With r2SCAN meta-GGA, we obtain for PdPtNi2Si4 in Pm a polycrystalline transverse sound velocity of 3.153 km/s and a Debye temperature (elastic) of 441.1 K.
Calculations on CaMgSn2O6 in R3 with rigid-ion Morse (force field) yield a polycrystalline transverse sound velocity of 3.512 km/s and a Debye temperature (elastic) of 504.4 K.